Calculations on fcc Rh(100) capped with a thin melt-quenched Ru layer (layer atom density 28 per nm², sample mean (N = 2), simulation cell area 116 Å²) with r2SCAN (remark: a learned potential made the layer) yield an average Rh–Ru bond length between deposited atoms and the substrate of 2.70 Å.